{"compound": "zinc-blende InAs", "space_group": "F-43m", "system": "Si on In's site, charge +1, no free-carrier scattering", "method": "PBEsol (partly with r2SCAN force constants) + T-matrix and Boltzmann transport", "remark": "the same calculation in r2SCAN missed its lab check on dopants that give free carriers; the defect's scattering is probably a little low; the host's gap nearly or wholly closes in this functional", "critical defect concentration for a 10% drop in κL at 300 K [per cm³]": 2.1e+19, "critical defect concentration for a 50% drop in κL at 300 K [per cm³]": 3.8e+20}
{"compound": "hydrogenated amorphous silicon carbonitride (SiCN:H) with 21% H (modelled as Si46N32C26H28)", "system": "one NH3 molecule", "method": "transition-state theory on PBE0-D3(BJ) on r2SCAN+rVV10 geometries", "remark": "not checked against measurements; the glass is a bond-switching model; may hold only below about 10^0 Pa; for the intact gas, which may also react with the glass; uncertain by an order of magnitude or more; a real film may be far more permeable; in some cells one of the path's saddles is unconfirmed, so the barrier may be too low, or a lower path may be missing, or counted from a lower form of the glass", "5-cell median of log₁₀ permeability at 25 °C in the dilute limit, with permeability in mol·m/(m²·s·Pa)": -46.9}
{"compound": "gaseous Ti(OiPr)2", "system": "name: diisopropoxotitanium", "method": "binary-encounter-Bethe (BEB) theory on Hartree-Fock orbitals with an ωB97M-V threshold", "remark": "not checked against measurements; Hartree-Fock's electronic state may differ from DFT's", "peak value of the total electron ionisation cross-section Q_ion [Å²]": 22.4, "electron energy at which the ionization cross section peaks [eV]": 80}
{"compound": "Ge(100)-(2×1), with one OH and one H on each dimer, and every OH on the same side of the row", "system": "band of the Ge-O stretch of OH bonded to Ge (2 modes per cell) at the reacting site after the step O-H* + SiMe3(NMe2) → O-SiMe3* + HNMe2, 1.3 nm² cell", "method": "rev-vdW-DF2", "remark": "the product may have lower forms", "average length of the stretching bonds [angstrom]": 1.814}
{"compound": "CHC* → C2* + H* step on ruthenium/silicon-terminated CsCl-type RuSi(110)", "method": "harmonic transition-state theory on rev-vdW-DF2", "remark": "this method missed its lab check on barriers; the surface itself rearranges", "decadic logarithm of the forward rate coefficient in s⁻¹ at 200 °C": -2.7, "decadic logarithm of the forward rate coefficient in s⁻¹ at 300 °C": 0.1, "decadic logarithm of the forward rate coefficient in s⁻¹ at 400 °C": 2.0, "log10 kb (s⁻¹ per site, unit coverages) at 300 °C": 6.5}
{"compound": "initially bare Al(111), after adsorbing 7.3 H per nm²", "system": "0.83 nm² cell", "method": "r2SCAN+rVV10", "remark": "a rebuilt layer, which a real surface needn't reach", "mean Bader charge before the modification, lifted surface Al bonded to 4 H of the added atoms [e]": 0.01, "average Bader atomic charge after the modification, for lifted surface Al bonded to 4 of the added H [e]": 2.29, "⟨d_Al–Al⟩ of intact back bonds prior to surface modification (lifted surface Al bearing 4 added H) [angstrom]": 2.820, "mean interatomic distance r(Al–Al) in the intact back bonds once the surface is modified, for a lifted surface Al with 4 added H attached [angstrom]": 3.021}
{"compound": "gas-phase ZnCl⁺ production via e⁻ + ZnCl(OH) → ZnCl⁺ + OH + 2e⁻", "method": "B2GP-PLYP-D3(BJ)//ωB97X-D3(BJ)", "remark": "not checked against measurements", "thermochemical threshold Eth(0 K) [eV]": 13.03}
{"compound": "C-doped polar orthorhombic Hf₀.₅Zr₀.₅O₂ (Pca2₁) with C on 6.25% of cation sites", "system": "cell and ions relaxed to zero stress, single Hf₁₅Zr₁₅C₂O₆₄ SQS cell, single-domain state, 1 along the long axis, 3 along P measured from the fluorite phase", "method": "PBEsol", "remark": "not checked against measurements", "elastic constant C11 [GPa]": 338, "elastic constant C22 [GPa]": 348, "elastic constant C33 [GPa]": 360, "elastic constant C23 [GPa]": 122, "elastic constant C13 [GPa]": 112, "elastic constant C12 [GPa]": 128}
{"compound": "SiH₂N(CH₃)₂ adsorbed on the Si-terminated (10-11) surface of hexagonal MoSi₂", "method": "rev-vdW-DF2", "remark": "the surface itself rearranges; some starts fell apart, so it may be short-lived", "net charge of the adsorbed species by Bader analysis [e]": -0.48, "Δφ on adsorption at 1.07 nm² per adsorbate [eV]": -1.11, "highest harmonic wavenumber of the adsorbate [cm⁻¹]": 3039}
{"compound": "monoclinic HfO2(010) between Mo(110) electrodes", "system": "Hf atom (bonded to 4 O at 2.02 to 2.12 Å and 2 Mo at 2.96 to 3.32 Å; 2.6 Å into the monoclinic HfO2(010) from the electrode's outer plane) in a stack", "method": "PBEsol ΔSCF on r2SCAN geometries", "remark": "atoms' shifts narrowly missed their lab check; one small model of the interface; a final state screened by an electron from the metal, up to 1 eV under the poorly screened one; the oxide's binding energies are probably too high", "Hf 4f BE shift vs. HfF₄(g) (solid from EF, gas from E_vac) [eV]": -9.31}
{"compound": "amorphous multicomponent oxide with In, Ga and Zn cations in a mole ratio of 2:1:1", "system": "O atom (bonded to 3 In; to 4 In without the defect; 1.56 Å from the defect) at interstitial H (charge +1; as a hydroxyl; nearest metals Ga at 2.5 Å, In at 2.6 Å, In at 2.6 Å, Zn at 2.8 Å and In at 2.9 Å)", "method": "r²SCAN", "remark": "not checked against measurements; a learned potential made the glass; without the cell's charged background, about 0.2 eV higher per unit of positive charge; with the core hole its sign may differ", "O 1s BE shift (initial state only) vs. mean O BE of the defect-free film [eV]": 0.16, "O 1s binding energy shift in the initial-state approximation, relative to the same atom without the defect [eV]": -0.14}
{"compound": "hydroxylated (0001) surface of α-Al₂O₃ with a bridging OH density of 15.3 nm⁻²", "system": "reaction O-H* + Si2Cl6 → O-Si(SiCl3)Cl2* + HCl (first ligand exchange; SiCl3 = trichlorosilyl), 1.37 nm² simulation cell", "method": "r2SCAN+rVV10", "remark": "this method missed its lab check on barriers; other bonds change too", "reverse reaction barrier relative to the adsorbed product state [eV]": 1.44}